First-principles data

At the HISS level, BaInGeH in P3m1, #156 shows a computed direct gap Eg,dir of 1.133 eV, a directional harmonic mean hole mass ⟨1/mh*⟩⁻¹ of 0.124 m₀, an isotropic shear modulus μ (Hill approximation) of 35.03 GPa, a Young's modulus (Voigt–Reuss–Hill average) of 83.38 GPa, an elastic stiffness constant C11 of 118.1 GPa and an elastic stiffness constant C12 of 29.99 GPa.
According to PBEsol, Ca4MgTe5 in Immm (+1% biaxial strain in the (001) plane) has a computed direct gap Eg,dir of 1.793 eV.
At the HSE06 level, Mg2Cd3SeTe4 in R3m shows a computed direct gap Eg,dir of 1.486 eV.
At the LDA level, SnCl4 in P-43m shows a computed direct gap Eg,dir of 3.237 eV.
At the DD-r2SCANH level, InAsO₄ (indium(III) arsenate) in I4₁/a, #88 (on the lattice of BiAsO4) shows a computed direct gap Eg,dir of 2.912 eV.
At the rev-vdW-DF2 level, InAlS₃ in R3m, #160 (+2.25% biaxial strain in the (0001) plane, other dimensions held) shows a computed direct gap Eg,dir of 1.530 eV.
According to r2SCAN+D3(BJ)-ATM, beta-cristobalite aluminum orthophosphate has a computed direct gap Eg,dir of 6.054 eV.
According to LDA, ordered Cd₀.₇₅Hg₀.₂₅Te in R3m, #160 has a computed direct gap Eg,dir of 0.155 eV. Measurements on Cd0.75Hg0.25Te (alloy, F-43m) find an optical gap of 1.03 eV (film, electrodeposited, annealed at 300 C, optical absorption).
At the PBEsol level, ordered CdSe₀.₂₅Te₀.₇₅ in Pm, #6 (-1.5% biaxial strain in the (001) plane, other dimensions held) shows a computed direct gap Eg,dir of 0.465 eV.
According to GLLB-SC, BaBiSe3 in C2/m has a computed direct gap Eg,dir of 2.013 eV.
At the r2SCAN level, Sr₃VO₄ in P2/c, #13 shows a computed direct gap Eg,dir of 1.752 eV.
According to LDA, NaAgZnSiTe₄ in I4̄, #82 has a computed direct gap Eg,dir of 1.015 eV.